Simulation summary

[vdW-DF-C09] SiTe2, neutral Si vacancy in a sheet, 36-atom cell (remark: doubtful): electronic density of states near the Fermi level (within about 0.4 eV) = 0.497 states/eV per atom
[DFT (LDA)] Pt₂VSi₃ (Pmc2₁, #26), neutral platinum antisite on the vanadium site, 24-atom host supercell: electronic density of states near the Fermi level (within about 0.4 eV) = 0.297 states/eV per atom
[DFT-r2SCAN] NiPtFe₆ (P4/mmm, #123): electronic density of states near the Fermi level (within about 0.4 eV) = 0.676 states/eV per atom, near-EF spin polarization = -62.63 %, max. atomic spin moment ms = 2.972 Bohr magnetons
[WC] PtRuMn₂P₂ (Pmn2₁, #31), cobalt substituting for manganese (3-fold site), x_Co = 25%: electronic density of states near the Fermi level (within about 0.4 eV) = 0.515 states/eV per atom, near-EF spin polarization = -22.58 %, M_tot per cell = 9.979 Bohr magnetons, max. atomic spin moment ms = 3.051 Bohr magnetons
[r²SCAN+SOC] FeB-type LaSi: electronic density of states near the Fermi level (within about 0.4 eV) = 0.762 states/eV per atom
[rev-vdW-DF2] Mo₂ZrWSe₈ (Pmm2, #25): electronic density of states near the Fermi level (within about 0.4 eV) = 0.351 states/eV per atom, excess enthalpy over a mechanical mixture of Pmm2 WMo₃Se₈ and Pmm2 WZr₃Se₈ = 41.37 meV atom⁻¹
[DFT-PBEsol] ordered Hf₁.₅Zr₀.₅CN (Pmm2, #25), neutral hafnium-site vacancy (site 2 of 3), 32-atom host supercell: electronic density of states near the Fermi level (within about 0.4 eV) = 0.167 states/eV per atom
[PW91] SnC (P3m1, #156), boron substituting for carbon (site 1 of 3), 1/12 substitution: electronic density of states near the Fermi level (within about 0.4 eV) = 0.100 states/eV per atom
[DFT-r2SCAN] In₂CuO₄ (I4₁/amd, #141): electronic density of states near the Fermi level (within about 0.4 eV) = 0.442 states/eV per atom, near-EF spin polarization = -96.58 %, max. atomic spin moment ms = 0.643 Bohr magnetons
[DFT-PBE] VNbC₂ (R3̄m, #166), neutral vanadium-site vacancy, 28-atom host supercell: electronic density of states near the Fermi level (within about 0.4 eV) = 0.388 states/eV per atom
[DFT-PBEsol] ordered In₁.₅Ga₀.₅AsN (Pm, #6): electronic density of states near the Fermi level (within about 0.4 eV) = 0.092 states/eV per atom, excess enthalpy over a mechanical mixture of Pm In₃GaN₄ and Pm In₃GaAs₄ = 135.4 meV atom⁻¹
[AM05] ordered Zr₀.₂₅Ti₀.₇₅Si₂ (Amm2, #38): electronic density of states near the Fermi level (within about 0.4 eV) = 0.296 states/eV per atom
[DFT-PBEsol] Li4Ag8ZnGa3 (Pm-3m) (remark: doubtful: the k-mesh, or the interpolation on it, may be too coarse): electronic density of states near the Fermi level (within about 0.4 eV) = 0.226 states/eV per atom, excess enthalpy over a mechanical mixture of Fm3̄m LiAg₂Ga and Fm3̄m LiAg₂Zn = -3.404 meV atom⁻¹
[DFT-PBEsol] Nb₂Ta₂HfC₅ (Imm2, #44): electronic density of states near the Fermi level (within about 0.4 eV) = 0.313 states/eV per atom
[DFT-PBE] CaF2-type Al₂Pt, silicon substituting for aluminum, 1/16 substitution: electronic density of states near the Fermi level (within about 0.4 eV) = 0.378 states/eV per atom
[DFT-PBE] Ti₃TaSi₄ (Pmmm, #47), neutral titanium-site vacancy (site 1 of 3), 32-atom host supercell: electronic density of states near the Fermi level (within about 0.4 eV) = 0.613 states/eV per atom